Task: estimate the HSE06 result for rhombohedral Hf₂Ti₂VN₅ (space group No. 166) (remark: doubtful: it includes the strain energy of another functional's geometry).
Answer: formation enthalpy -1.6 eV atom⁻¹

Task: estimate the r2SCAN result for Hg replacing Ga (Hg_Ga) (3-fold site) in tetragonal SrGa₆ (space group No. 123) (1/24 substitution).
Answer: unit cell dimension a 4.358 Å, c lattice constant 7.804 Å, ⟨d⟩ from the doped site to its 3 NNs 2.619 Å and relative change in mean atomic volume 1.434 %